Relaxed structures from a DFT study of SiH2I adsorbed on Co/Si-terminated CoSi(100) precovered with 8.5 Cl per nm²

They can include metastable forms and reference structures, such as a clean host or a free molecule. Learned potentials proposed many of the starting structures, and made any amorphous part.

A slab (Cl10Co48H2ISi49), relaxed in rev-vdW-DF2 with the first 48 atoms held:
110
Lattice="12.4992 0 0 -3.1248 9.3744 0 0 0 25" pbc="T T F"
Co 0 2.219 6
Co 6.25 2.219 6
Co 3.125 5.344 6
Co 9.374 5.344 6
Co 0 8.469 6
Co 6.25 8.469 6
Si 0.983 0 6.055
Si 7.232 0 6.055
Si 4.107 3.125 6.055
Si 10.357 3.125 6.055
Si 0.983 6.25 6.055
Si 7.232 6.25 6.055
Si 4.687 0.58 6.874
Si 10.937 0.58 6.874
Co 2.468 1.562 6.929
Co 8.718 1.562 6.929
Si 1.562 3.704 6.874
Si 7.812 3.704 6.874
Co -0.657 4.687 6.929
Co 5.593 4.687 6.929
Si -1.562 6.829 6.874
Si 4.687 6.829 6.874
Co 2.468 7.812 6.929
Co 8.718 7.812 6.929
Co 4.687 2.468 8.21
Co 10.937 2.468 8.21
Co 1.562 5.593 8.21
Co 7.812 5.593 8.21
Co -1.562 8.718 8.21
Co 4.687 8.718 8.21
Si 0.58 1.562 8.264
Si 6.829 1.562 8.264
Si 3.704 4.687 8.264
Si 9.954 4.687 8.264
Si 0.58 7.812 8.264
Si 6.829 7.812 8.264
Co 5.344 0 9.139
Co 11.594 0 9.139
Si 3.125 0.983 9.084
Si 9.374 0.983 9.084
Co 2.219 3.125 9.139
Co 8.469 3.125 9.139
Si 0 4.107 9.084
Si 6.25 4.107 9.084
Co -0.906 6.25 9.139
Co 5.344 6.25 9.139
Si 3.125 7.232 9.084
Si 9.374 7.232 9.084
Co 0.007 2.225 10.399
Co 6.262 2.229 10.407
Co 3.143 5.345 10.413
Co 9.365 5.346 10.426
Co 0.004 8.455 10.427
Co 6.236 8.459 10.43
Si 4.106 3.109 10.478
Si 10.352 3.108 10.476
Si 0.992 6.236 10.482
Si 7.228 6.222 10.54
Si -2.139 9.367 10.49
Si 4.098 9.36 10.523
Si 10.907 0.566 11.333
Co 2.478 1.534 11.284
Co 8.737 1.527 11.303
Si 1.578 3.673 11.31
Si 7.841 3.69 11.324
Co -0.637 4.636 11.298
Si -1.535 6.787 11.309
Si 4.7 6.787 11.305
Co 2.51 7.763 11.347
Co 8.744 7.783 11.337
Si 4.635 0.512 11.366
Co 5.642 4.622 11.36
Co 4.741 2.424 12.546
Co 11.016 2.476 12.573
Co 1.578 5.567 12.569
Co -1.554 8.659 12.613
Si 6.877 1.54 12.704
Si 0.628 1.596 12.7
Si 9.996 4.645 12.729
Si 6.831 7.882 12.679
Co 4.648 8.61 12.692
Si 3.713 4.675 12.765
Co 7.87 5.623 12.801
Si 0.642 7.74 12.782
Co 2.294 3.053 13.414
Co 8.535 3.062 13.404
Co -0.857 6.102 13.395
Co 5.407 6.124 13.4
Co 2.26 9.242 13.441
Co 8.515 9.313 13.426
Si 9.453 7.155 13.529
Si 6.337 3.901 13.605
Si 0.156 4.013 13.72
Si 3.182 7.014 13.695
Si 3.724 1.397 14.29
Si 9.965 1.415 14.283
Cl -0.955 9.304 14.756
Cl 5.244 9.344 14.846
Si 7.085 6.345 14.935
H 5.394 6.356 14.964
H 7.385 7.777 15.173
Cl -1.967 6.5 15.367
Cl 5.857 3.466 15.621
Cl 5.109 0.337 15.666
Cl 11.495 0.555 15.675
Cl 2.774 2.829 15.666
Cl 9.111 2.9 15.669
Cl 2.772 6.562 15.73
Cl -0.169 3.88 15.807
I 7.585 5.771 17.313

A slab (Cl10Co48H2ISi49), relaxed in rev-vdW-DF2 with the first 48 atoms held:
110
Lattice="12.4992 0 0 -3.1248 9.3744 0 0 0 25" pbc="T T F"
Co 0 2.219 6
Co 6.25 2.219 6
Co 3.125 5.344 6
Co 9.374 5.344 6
Co 0 8.469 6
Co 6.25 8.469 6
Si 0.983 0 6.055
Si 7.232 0 6.055
Si 4.107 3.125 6.055
Si 10.357 3.125 6.055
Si 0.983 6.25 6.055
Si 7.232 6.25 6.055
Si 4.687 0.58 6.874
Si 10.937 0.58 6.874
Co 2.468 1.562 6.929
Co 8.718 1.562 6.929
Si 1.562 3.704 6.874
Si 7.812 3.704 6.874
Co -0.657 4.687 6.929
Co 5.593 4.687 6.929
Si -1.562 6.829 6.874
Si 4.687 6.829 6.874
Co 2.468 7.812 6.929
Co 8.718 7.812 6.929
Co 4.687 2.468 8.21
Co 10.937 2.468 8.21
Co 1.562 5.593 8.21
Co 7.812 5.593 8.21
Co -1.562 8.718 8.21
Co 4.687 8.718 8.21
Si 0.58 1.562 8.264
Si 6.829 1.562 8.264
Si 3.704 4.687 8.264
Si 9.954 4.687 8.264
Si 0.58 7.812 8.264
Si 6.829 7.812 8.264
Co 5.344 0 9.139
Co 11.594 0 9.139
Si 3.125 0.983 9.084
Si 9.374 0.983 9.084
Co 2.219 3.125 9.139
Co 8.469 3.125 9.139
Si 0 4.107 9.084
Si 6.25 4.107 9.084
Co -0.906 6.25 9.139
Co 5.344 6.25 9.139
Si 3.125 7.232 9.084
Si 9.374 7.232 9.084
Co 0.005 2.21 10.401
Co 6.261 2.237 10.408
Co 3.155 5.345 10.401
Co 9.355 5.354 10.439
Co -0.002 8.452 10.427
Co 6.239 8.462 10.434
Si 4.11 3.107 10.475
Si 10.346 3.106 10.472
Si 0.994 6.244 10.46
Si -2.143 9.344 10.512
Si 4.1 9.369 10.52
Si 7.225 6.232 10.559
Si 10.899 0.565 11.343
Co 2.477 1.523 11.288
Co 8.73 1.539 11.307
Si 1.599 3.661 11.278
Si 7.836 3.71 11.327
Co -0.641 4.622 11.294
Si -1.531 6.781 11.322
Si 4.692 6.802 11.296
Co 2.508 7.775 11.332
Si 4.631 0.519 11.358
Co 5.632 4.632 11.363
Co 8.753 7.777 11.38
Co 1.599 5.562 12.508
Co 4.728 2.426 12.55
Co 11.01 2.495 12.568
Si 0.628 1.538 12.691
Si 6.868 1.553 12.702
Si 9.957 4.712 12.738
Si 6.832 7.879 12.704
Co -1.581 8.618 12.674
Co 4.648 8.629 12.687
Si 3.704 4.659 12.769
Si 0.639 7.736 12.754
Co 7.822 5.658 12.858
Co 2.262 3.04 13.416
Co 8.523 3.101 13.404
Co -0.823 6.091 13.39
Co 5.358 6.133 13.39
Co 2.239 9.256 13.433
Co 8.494 9.322 13.428
Si 0.159 3.964 13.493
Si 6.326 3.924 13.606
Si 3.16 7.03 13.669
Si 9.498 7.106 13.691
Si 3.66 1.392 14.277
Si 9.948 1.477 14.287
Cl -0.962 9.25 14.789
Cl 8.334 0.043 14.851
H 5.222 6.389 14.919
Si 6.918 6.4 15.014
H 7.222 7.839 15.196
Cl -0.41 4.77 15.42
Cl 5.783 3.429 15.587
Cl 5.056 0.363 15.66
Cl 11.476 0.673 15.669
Cl 2.601 2.842 15.675
Cl 9.101 2.992 15.677
Cl 2.712 6.587 15.699
Cl 9.759 6.971 15.821
I 6.903 5.888 17.463

A slab (Cl10Co48H2ISi49), relaxed in rev-vdW-DF2 with the first 48 atoms held:
110
Lattice="12.4992 0 0 -3.1248 9.3744 0 0 0 25" pbc="T T F"
Co 0 2.219 6
Co 6.25 2.219 6
Co 3.125 5.344 6
Co 9.374 5.344 6
Co 0 8.469 6
Co 6.25 8.469 6
Si 0.983 0 6.055
Si 7.232 0 6.055
Si 4.107 3.125 6.055
Si 10.357 3.125 6.055
Si 0.983 6.25 6.055
Si 7.232 6.25 6.055
Si 4.687 0.58 6.874
Si 10.937 0.58 6.874
Co 2.468 1.562 6.929
Co 8.718 1.562 6.929
Si 1.562 3.704 6.874
Si 7.812 3.704 6.874
Co -0.657 4.687 6.929
Co 5.593 4.687 6.929
Si -1.562 6.829 6.874
Si 4.687 6.829 6.874
Co 2.468 7.812 6.929
Co 8.718 7.812 6.929
Co 4.687 2.468 8.21
Co 10.937 2.468 8.21
Co 1.562 5.593 8.21
Co 7.812 5.593 8.21
Co -1.562 8.718 8.21
Co 4.687 8.718 8.21
Si 0.58 1.562 8.264
Si 6.829 1.562 8.264
Si 3.704 4.687 8.264
Si 9.954 4.687 8.264
Si 0.58 7.812 8.264
Si 6.829 7.812 8.264
Co 5.344 0 9.139
Co 11.594 0 9.139
Si 3.125 0.983 9.084
Si 9.374 0.983 9.084
Co 2.219 3.125 9.139
Co 8.469 3.125 9.139
Si 0 4.107 9.084
Si 6.25 4.107 9.084
Co -0.906 6.25 9.139
Co 5.344 6.25 9.139
Si 3.125 7.232 9.084
Si 9.374 7.232 9.084
Co 0.008 2.225 10.399
Co 6.262 2.229 10.407
Co 3.143 5.344 10.413
Co 9.365 5.346 10.426
Co 0.004 8.456 10.427
Co 6.236 8.459 10.43
Si 4.106 3.109 10.478
Si 10.352 3.108 10.476
Si 0.992 6.236 10.482
Si 7.228 6.222 10.54
Si -2.139 9.367 10.49
Si 4.098 9.36 10.523
Si 10.907 0.566 11.333
Co 2.478 1.534 11.284
Co 8.737 1.527 11.303
Si 1.578 3.673 11.31
Si 7.842 3.69 11.324
Co -0.637 4.636 11.298
Si -1.535 6.787 11.308
Si 4.7 6.787 11.305
Co 2.509 7.763 11.346
Co 8.744 7.783 11.337
Si 4.634 0.513 11.367
Co 5.642 4.623 11.36
Co 4.742 2.425 12.547
Co 11.016 2.476 12.572
Co 1.578 5.567 12.57
Co -1.555 8.659 12.613
Si 6.877 1.539 12.704
Si 0.628 1.596 12.701
Si 9.995 4.644 12.73
Si 6.831 7.882 12.679
Co 4.647 8.61 12.691
Si 3.713 4.675 12.765
Co 7.87 5.623 12.801
Si 0.642 7.74 12.782
Co 2.295 3.053 13.415
Co 8.535 3.061 13.404
Co -0.858 6.103 13.395
Co 5.406 6.125 13.401
Co 2.259 9.242 13.441
Co 8.515 9.312 13.425
Si 9.453 7.154 13.529
Si 6.338 3.901 13.606
Si 0.156 4.013 13.72
Si 3.182 7.014 13.696
Si 3.723 1.397 14.29
Si 9.963 1.413 14.282
Cl -0.957 9.305 14.756
Cl 5.244 9.342 14.847
Si 7.084 6.344 14.935
H 5.393 6.352 14.966
H 7.391 7.775 15.176
Cl -1.967 6.501 15.368
Cl 5.858 3.464 15.621
Cl 5.108 0.335 15.666
Cl 11.495 0.554 15.675
Cl 2.775 2.829 15.666
Cl 9.112 2.9 15.669
Cl 2.772 6.561 15.73
Cl -0.169 3.88 15.807
I 7.586 5.768 17.313

A slab (Cl10Co48H2ISi49), relaxed in rev-vdW-DF2 with the first 48 atoms held:
110
Lattice="12.4992 0 0 -3.1248 9.3744 0 0 0 25" pbc="T T F"
Co 0 2.219 6
Co 6.25 2.219 6
Co 3.125 5.344 6
Co 9.374 5.344 6
Co 0 8.469 6
Co 6.25 8.469 6
Si 0.983 0 6.055
Si 7.232 0 6.055
Si 4.107 3.125 6.055
Si 10.357 3.125 6.055
Si 0.983 6.25 6.055
Si 7.232 6.25 6.055
Si 4.687 0.58 6.874
Si 10.937 0.58 6.874
Co 2.468 1.562 6.929
Co 8.718 1.562 6.929
Si 1.562 3.704 6.874
Si 7.812 3.704 6.874
Co -0.657 4.687 6.929
Co 5.593 4.687 6.929
Si -1.562 6.829 6.874
Si 4.687 6.829 6.874
Co 2.468 7.812 6.929
Co 8.718 7.812 6.929
Co 4.687 2.468 8.21
Co 10.937 2.468 8.21
Co 1.562 5.593 8.21
Co 7.812 5.593 8.21
Co -1.562 8.718 8.21
Co 4.687 8.718 8.21
Si 0.58 1.562 8.264
Si 6.829 1.562 8.264
Si 3.704 4.687 8.264
Si 9.954 4.687 8.264
Si 0.58 7.812 8.264
Si 6.829 7.812 8.264
Co 5.344 0 9.139
Co 11.594 0 9.139
Si 3.125 0.983 9.084
Si 9.374 0.983 9.084
Co 2.219 3.125 9.139
Co 8.469 3.125 9.139
Si 0 4.107 9.084
Si 6.25 4.107 9.084
Co -0.906 6.25 9.139
Co 5.344 6.25 9.139
Si 3.125 7.232 9.084
Si 9.374 7.232 9.084
Co 0.017 2.237 10.418
Co 6.262 2.196 10.414
Co 3.141 5.347 10.415
Co 9.404 5.355 10.404
Co 0.028 8.485 10.433
Co 6.246 8.464 10.419
Si 0.984 0.004 10.475
Si 4.117 3.101 10.486
Si 10.353 3.116 10.478
Si 0.987 6.264 10.485
Si 7.242 6.256 10.456
Si 4.111 9.361 10.527
Si 4.727 0.57 11.329
Co 8.724 1.539 11.313
Si 1.585 3.693 11.303
Si 7.834 3.663 11.292
Co 5.623 4.619 11.293
Si -1.552 6.805 11.334
Si 4.728 6.801 11.286
Co 8.758 7.782 11.315
Si 10.876 0.523 11.364
Co 2.484 1.565 11.397
Co -0.668 4.684 11.39
Co 2.468 7.81 11.412
Co 7.832 5.591 12.5
Co -1.553 8.696 12.547
Co 10.964 2.444 12.561
Co 4.737 2.461 12.617
Co 1.557 5.574 12.56
Si 0.568 1.532 12.721
Si 9.925 4.733 12.748
Co 4.671 8.648 12.666
Si 6.882 1.534 12.796
Si 3.722 4.611 12.758
Si 0.57 7.782 12.816
Si 6.885 7.769 12.75
Co 5.377 6.105 13.348
Co 8.498 3.083 13.433
Co 8.536 9.271 13.429
Si 3.185 0.835 13.519
Si 0.043 3.934 13.503
Si 6.405 4.04 13.522
Si 3.257 6.985 13.467
Co 5.283 0.026 13.627
Co 2.195 3.118 13.58
Co -0.906 6.213 13.595
Si 9.36 7.127 13.718
Si 9.918 1.437 14.29
Cl 5.389 9.209 14.828
Cl 2.072 1.441 15.29
Cl 2.585 4.494 15.303
Cl -0.544 7.56 15.32
Cl 2.635 7.809 15.339
Cl -0.728 4.436 15.421
Cl 5.844 5.091 15.405
Si 5.264 1.422 15.534
H 4.535 2.711 15.525
Cl 11.426 0.612 15.655
Cl 8.948 2.904 15.693
Cl 8.794 6.645 15.697
H 6.705 1.694 15.796
I 4.523 0.46 17.727

A slab (Cl10Co48Si48), relaxed in rev-vdW-DF2 with the first 48 atoms held:
106
Lattice="12.4992 0 0 -3.1248 9.3744 0 0 0 25" pbc="T T F"
Co 0 2.219 6
Co 6.25 2.219 6
Co 3.125 5.344 6
Co 9.374 5.344 6
Co 0 8.469 6
Co 6.25 8.469 6
Si 0.983 0 6.055
Si 7.232 0 6.055
Si 4.107 3.125 6.055
Si 10.357 3.125 6.055
Si 0.983 6.25 6.055
Si 7.232 6.25 6.055
Si 4.687 0.58 6.874
Si 10.937 0.58 6.874
Co 2.468 1.562 6.929
Co 8.718 1.562 6.929
Si 1.562 3.704 6.874
Si 7.812 3.704 6.874
Co -0.657 4.687 6.929
Co 5.593 4.687 6.929
Si -1.562 6.829 6.874
Si 4.687 6.829 6.874
Co 2.468 7.812 6.929
Co 8.718 7.812 6.929
Co 4.687 2.468 8.21
Co 10.937 2.468 8.21
Co 1.562 5.593 8.21
Co 7.812 5.593 8.21
Co -1.562 8.718 8.21
Co 4.687 8.718 8.21
Si 0.58 1.562 8.264
Si 6.829 1.562 8.264
Si 3.704 4.687 8.264
Si 9.954 4.687 8.264
Si 0.58 7.812 8.264
Si 6.829 7.812 8.264
Co 5.344 0 9.139
Co 11.594 0 9.139
Si 3.125 0.983 9.084
Si 9.374 0.983 9.084
Co 2.219 3.125 9.139
Co 8.469 3.125 9.139
Si 0 4.107 9.084
Si 6.25 4.107 9.084
Co -0.906 6.25 9.139
Co 5.344 6.25 9.139
Si 3.125 7.232 9.084
Si 9.374 7.232 9.084
Co 0.003 2.218 10.406
Co 6.261 2.21 10.41
Co 3.136 5.356 10.413
Co 9.405 5.35 10.399
Co 0.004 8.463 10.441
Co 6.243 8.459 10.436
Si 4.106 3.1 10.476
Si 10.359 3.098 10.481
Si 0.986 6.249 10.486
Si 7.242 6.247 10.468
Si 4.104 9.347 10.537
Si -2.138 9.37 10.506
Co 2.484 1.538 11.303
Co 8.733 1.53 11.307
Si 1.566 3.673 11.309
Si 7.846 3.667 11.293
Co -0.644 4.635 11.314
Co 5.629 4.625 11.303
Si -1.535 6.792 11.328
Si 4.716 6.785 11.322
Co 8.744 7.804 11.308
Si 4.638 0.543 11.376
Si 10.888 0.544 11.361
Co 2.505 7.78 11.365
Co 7.864 5.594 12.543
Co 4.774 2.49 12.579
Co 10.998 2.45 12.595
Co 1.551 5.575 12.571
Co -1.569 8.658 12.648
Si 6.891 1.533 12.721
Si 0.621 1.58 12.724
Si 9.973 4.639 12.723
Si 3.688 4.708 12.703
Co 4.646 8.585 12.722
Si 0.623 7.749 12.8
Si 6.864 7.751 12.759
Co 2.293 3.079 13.411
Co 8.51 3.057 13.442
Co -0.901 6.107 13.428
Co 5.375 6.098 13.403
Co 2.255 9.289 13.438
Si 6.406 3.996 13.514
Si 9.375 7.132 13.51
Co 8.478 9.268 13.459
Si 0.139 4.007 13.71
Si 3.137 7.041 13.686
Si 9.907 1.382 14.288
Si 3.737 1.466 14.297
Cl -0.915 9.337 14.823
Cl 5.284 9.215 14.86
Cl 5.793 4.931 15.425
Cl 10.313 6.468 15.395
Cl 11.4 0.416 15.685
Cl 5.234 0.592 15.665
Cl 8.963 2.857 15.702
Cl 2.9 2.966 15.666
Cl 2.768 6.691 15.74
Cl -0.217 3.826 15.791
